DFT results

| Crystal | Space group | Case | Method | Remark | Result |
|---|---|---|---|---|---|
| PbHg2ZnTe4 | P-4m2 | - | HSE06 | - | density ρ 6.741 g/cc; average nearest-neighbor distance 2.827 Å; lattice parameter a 4.616 Å; lattice parameter c 13.69 Å; mean distance between the lead site and the 4 closest atoms 3.132 Å |
| tetragonal TaIrNi2 | #123 | - | RPA@PBEsol | doubtful: it includes the strain energy of another functional's geometry | ΔHf -0.46 eV per atom |
| Ba2SrRuO6 | R-3 | - | TM | doubtful: it includes the strain energy of another functional's geometry | ΔHf -2.23 eV per atom |
| monoclinic MgCdSn4O6 | #6 | under biaxial strain of -1% in the (001) plane | HSE06+D3(BJ) | - | calculated bandgap energy 0.50 eV |
| monoclinic Co5Ni2 | #12 | - | EAM (force field) | - | lowest Γ-point phonon frequency excluding acoustic modes (imaginary reported as negative) 138.8 cm-1 |
| orthorhombic LaTeO | #64 | under biaxial strain of +1.5% in the (001) plane | r2SCAN | - | longest O bond length in the first coordination shell 2.535 Å; ε⊥ (normal to the (001) plane) -1.124 % |
| tetragonal TiNbV2N4 | #123 | under biaxial strain of -2% in the (110) plane | PET-MAD-S 1.6 (machine-learned potential) | - | elastic strain energy 16.51 meV/atom; average in-plane stress (tensile positive) -14.73 GPa |
| rhombohedral Bi2Se2Te | #160 | under biaxial strain of +2% in the (0001) plane | r2SCAN+D3(BJ) | - | elastic strain energy 5.994 meV/atom; average in-plane stress (tensile positive) 1.540 GPa |
| Ca2Ti2SnO8 | C2/m | +3% uniaxial strain along [001], other dimensions held | rigid-ion Morse (force field) | - | elastic strain energy 9.509 meV/atom; uniaxial stress (+ tensile, − compressive) 7.530 GPa |
| orthorhombic PtCuPS2 | #36 | - | PBEsol | - | average volume per atom 16.2 Å^3/atom |
| rhombohedral KBiSn2O6 | #146 | - | DSH | - | calculated bandgap energy 3.86 eV |
| trigonal Mo4Cu3Ni3 | #156 | - | MACE-MPA-0 (machine-learned potential) | - | ΔHf 0.23 eV per atom |
| cubic ZrIrAs | #215 | - | r2SCAN+SOC | - | ΔHf -0.63 eV per atom |
| monoclinic CdNb2O6 (cadmium metaniobate) | #12 | - | PBEsol | - | calculated bandgap energy 3.35 eV |
| triclinic Ni3As2O8 | #2 | - | PBEsol | without LO-TO splitting | top zone-centre optical mode 824 cm-1 |
| orthorhombic Ba3O | #67 | - | r2SCAN+D3(BJ) | - | average volume per atom 54.6 Å^3/atom |
| monoclinic C8H8BrNO2 | #4 | 2 GPa | r2SCAN+D3(BJ) | - | calculated bandgap energy 2.54 eV |
| orthorhombic MoP2 (molybdenum diphosphide) | #36 | 3 GPa | r2SCAN | - | average volume per atom 14.5 Å^3/atom |
| rhombohedral RaMoF6 | #166 | under biaxial strain of +2% in the (11-20) plane | r2SCAN | - | average volume per atom 16.1 Å^3/atom |
| trigonal Fe2Co3Zn | #164 | - | MACE-MPA-0 (machine-learned potential) | - | average volume per atom 11.8 Å^3/atom |
| rhombohedral ScC3O6H3 | #160 | - | r2SCAN | doubtful | harmonic average of the effective mass of holes over crystal directions 1.474 m0 |
| MgTi3N | Pm-3m | - | LDA | - | Poisson's ratio (Voigt–Reuss–Hill average) 0.254; longitudinal sound speed in the polycrystalline material 8.117 km s⁻¹; shear sound speed (polycrystalline) 4.662 km s⁻¹; Debye characteristic temperature from elastic data 639.6 K |
| monoclinic CoAl2Si2 | #12 | - | HSE06 | doubtful: it includes the strain energy of another functional's geometry | ΔHf -0.19 eV per atom |
| tetragonal Li2CAs2 | #139 | - | AM05 | - | average volume per atom 26.8 Å^3/atom |
| LaErCu2Si2 | P-3m1 | - | PBEsol | - | average volume per atom 19.1 Å^3/atom |
| tetragonal SrCd4Mg | #123 | - | r2SCAN | - | average volume per atom 24.6 Å^3/atom |
| Ca2Ge4Se3S3 | P2/m | - | PBEsol | - | density ρ 4.471 g/cc; average nearest-neighbor distance 2.770 Å; lattice parameter a 6.829 Å; cell parameter along the b axis 3.941 Å; lattice parameter c 9.711 Å; interaxial angle β in the conventional cell 90.00 deg |
| cubic Ba2WTiO6 | #225 | - | LDA | - | ΔHf -3.24 eV per atom |
| Rb2ZnGeSe4 | P4/nbm | - | PET-OMAD-S (machine-learned potential) | - | average volume per atom 27.2 Å^3/atom |
| DyMnSb2 | P4/nmm | - | PBEsol | - | average volume per atom 22.5 Å^3/atom |
| α-N | Pa-3 | started as Pa-3 | HSE06+D3 | doubtful: two programs disagree under rev-vdW-DF2 | average volume per atom 21.3 Å^3/atom |
| monoclinic La4CuO7 | #12 | 5 GPa | vdW-DF3-opt2 | - | electronic density of states near the Fermi level (within about 0.4 eV) 0.061 states/eV per atom |